Computed values

amorphous InGaZnO$_{4}$ with a low mass density of 4.75 g cm⁻³, O atom (bonded to 2 Ga and 1 Zn; 2.40 Å from the defect) at interstitial H (charge +1; as a hydroxyl; nearest metals Ga at 2.5 Å, In at 2.8 Å, In at 2.9 Å, In at 3.0 Å and In at 3.0 Å) | HSE06 on r2SCAN geometries (remark: such values missed their lab check; a learned potential made the glass; includes a lasting rearrangement of the glass) | quadrupole coupling C_Q of ¹⁷O: 5.45 MHz